Relaxed structures from a DFT study of atomic Si adsorbed on Si-terminated tetragonal MoSi2(112) precovered with 14.5 O per nm²

They can include metastable forms and reference structures, such as a clean host or a free molecule. Learned potentials proposed many of the starting structures, and made any amorphous part.

A slab (Mo24O18Si61), relaxed in rev-vdW-DF2 with the first 48 atoms held:
103
Lattice="12.8556 0 0 -3.222 9.6417 0 0 0 22.5" pbc="T T F"
Si 3.178 3.18 6
Si 9.606 3.18 6
Si -0.039 6.394 6
Si 6.389 6.394 6
Si 3.172 9.608 6
Si 9.6 9.608 6
Si 5.609 2.397 6.673
Si 12.036 2.397 6.673
Si 2.392 5.611 6.673
Si 8.82 5.611 6.673
Si -0.825 8.825 6.673
Si 5.603 8.825 6.673
Mo 1.581 1.583 7.321
Mo 8.009 1.583 7.321
Mo 4.793 4.797 7.321
Mo 11.22 4.797 7.321
Mo 1.576 8.011 7.321
Mo 8.004 8.011 7.321
Si 3.982 0.769 7.968
Si 10.41 0.769 7.968
Si 0.765 3.983 7.968
Si 7.193 3.983 7.968
Si 3.977 7.197 7.968
Si 10.404 7.197 7.968
Si 3.196 3.199 8.641
Si 9.624 3.199 8.641
Si -0.02 6.413 8.641
Si 6.407 6.413 8.641
Si 3.191 9.627 8.641
Si 9.619 9.627 8.641
Mo 5.597 2.385 9.289
Mo 12.024 2.385 9.289
Mo 2.38 5.599 9.289
Mo 8.808 5.599 9.289
Mo -0.836 8.813 9.289
Mo 5.591 8.813 9.289
Si 1.57 1.571 9.937
Si 7.997 1.571 9.937
Si 4.781 4.785 9.937
Si 11.209 4.785 9.937
Si 1.564 7.999 9.937
Si 7.992 7.999 9.937
Si 4 0.787 10.609
Si 10.428 0.787 10.609
Si 0.784 4.001 10.609
Si 7.212 4.001 10.609
Si 3.995 7.215 10.609
Si 10.423 7.215 10.609
Mo 3.18 3.202 11.191
Mo -0.027 6.401 11.187
Mo 6.391 6.409 11.177
Mo 3.182 9.613 11.241
Mo 9.598 3.193 11.347
Mo 9.636 9.607 11.266
Si -0.731 8.759 11.861
Si -0.789 2.369 11.956
Si 5.547 2.441 11.984
Si 2.346 5.584 12.016
Si 8.761 5.628 12.001
Si 5.567 8.723 11.98
Si 8.039 7.978 12.428
Si 8.055 1.457 12.468
Si 1.652 1.734 12.542
Si -1.576 4.896 12.546
Si 4.834 4.919 12.502
Si 1.636 7.995 12.596
Mo 10.491 0.666 13.131
Mo 4.1 0.832 13.177
Mo 0.768 4.053 13.192
Mo 7.114 4.062 13.202
Mo 3.966 7.182 13.228
Mo -2.409 7.255 13.201
Si 9.515 3.043 13.885
O 7.954 2.212 14.037
Si 9.211 9.237 14.079
Si -1.405 9.518 14.061
O 0.998 8.371 14.175
Si 5.658 8.924 14.507
O 10.708 2.285 14.81
O 3.85 2.627 14.818
O 8.895 4.309 14.758
O 5.594 7.251 14.826
O 0.289 5.463 14.872
O 2.93 6.689 14.934
Si 2.253 3.124 14.964
Si 1.963 5.43 15.009
Si 6.45 5.791 15
Si 5.465 3.368 15.088
Si 9.327 5.928 15.066
O 4.194 9.393 15.12
Si 5.99 0.633 15.219
O 0.63 2.58 15.248
Si -1.032 6.509 15.268
O 2.567 0.144 15.556
Si 12.111 1.627 15.626
O 7.852 6.348 15.727
Si 0.594 8.709 15.762
O 6.122 2.119 15.956
O 5.484 4.795 15.967
O 2.389 4.309 16.151
O 10.606 5.778 16.153
O -0.096 7.382 16.382
O 1.909 9.386 16.389

A slab (Mo24O18Si60), relaxed in rev-vdW-DF2 with the first 48 atoms held:
102
Lattice="12.8556 0 0 -3.222 9.6417 0 0 0 22.5" pbc="T T F"
Si 3.178 3.18 6
Si 9.606 3.18 6
Si -0.039 6.394 6
Si 6.389 6.394 6
Si 3.172 9.608 6
Si 9.6 9.608 6
Si 5.609 2.397 6.673
Si 12.036 2.397 6.673
Si 2.392 5.611 6.673
Si 8.82 5.611 6.673
Si -0.825 8.825 6.673
Si 5.603 8.825 6.673
Mo 1.581 1.583 7.321
Mo 8.009 1.583 7.321
Mo 4.793 4.797 7.321
Mo 11.22 4.797 7.321
Mo 1.576 8.011 7.321
Mo 8.004 8.011 7.321
Si 3.982 0.769 7.968
Si 10.41 0.769 7.968
Si 0.765 3.983 7.968
Si 7.193 3.983 7.968
Si 3.977 7.197 7.968
Si 10.404 7.197 7.968
Si 3.196 3.199 8.641
Si 9.624 3.199 8.641
Si -0.02 6.413 8.641
Si 6.407 6.413 8.641
Si 3.191 9.627 8.641
Si 9.619 9.627 8.641
Mo 5.597 2.385 9.289
Mo 12.024 2.385 9.289
Mo 2.38 5.599 9.289
Mo 8.808 5.599 9.289
Mo -0.836 8.813 9.289
Mo 5.591 8.813 9.289
Si 1.57 1.571 9.937
Si 7.997 1.571 9.937
Si 4.781 4.785 9.937
Si 11.209 4.785 9.937
Si 1.564 7.999 9.937
Si 7.992 7.999 9.937
Si 4 0.787 10.609
Si 10.428 0.787 10.609
Si 0.784 4.001 10.609
Si 7.212 4.001 10.609
Si 3.995 7.215 10.609
Si 10.423 7.215 10.609
Mo 3.177 3.201 11.187
Mo -0.02 6.404 11.188
Mo 6.398 6.41 11.179
Mo 3.174 9.62 11.247
Mo 9.617 9.619 11.2
Mo 9.619 3.184 11.35
Si -0.788 8.783 11.905
Si 5.559 2.398 12.033
Si 12.057 2.355 11.956
Si 2.367 5.556 12.009
Si 8.745 5.672 11.981
Si 5.6 8.697 11.981
Si 8.109 1.44 12.494
Si 1.644 1.717 12.521
Si -1.584 4.904 12.548
Si 4.845 4.913 12.495
Si 1.683 7.935 12.519
Si 8.118 8.052 12.578
Mo 10.493 0.662 13.136
Mo -2.405 7.232 13.136
Mo 0.749 4.057 13.219
Mo 7.129 4.073 13.2
Mo 3.973 7.178 13.217
Mo 4.02 0.87 13.27
Si 9.539 3.098 13.898
O 1.02 8.397 14.034
O 8.007 2.226 14.052
Si -2.019 9.479 14.058
Si -0.499 1.787 14.428
Si 5.652 8.925 14.54
O 3.892 2.688 14.719
O 8.864 4.373 14.721
O 10.744 2.4 14.844
O 5.544 7.249 14.837
Si 2.292 3.161 14.923
O 0.286 5.521 14.914
O 2.902 6.738 14.924
Si 1.953 5.471 15.018
Si 6.436 5.81 15.006
Si 9.289 6.004 15.047
O 2.594 0.31 15.097
Si 5.513 3.393 15.071
O 4.152 9.408 15.09
Si 5.945 0.646 15.203
Si -1.094 6.548 15.199
O 0.645 2.681 15.31
Si 0.504 8.804 15.569
O 7.817 6.384 15.74
O 6.112 2.123 15.945
O 5.485 4.801 15.97
O 2.452 4.334 16.115
O 10.569 5.838 16.13
O -0.258 7.57 16.259
O 1.788 9.418 16.323
